[PET-MAD-S 1.6 (machine-learned potential)] CdHg3SeTe3 [R3m]: volume per atom = 34 Å^3/atom
[PET-MAD-S 1.6 (machine-learned potential)] hexagonal Pt6GeGa2 [P-6]: volume per atom = 15 Å^3/atom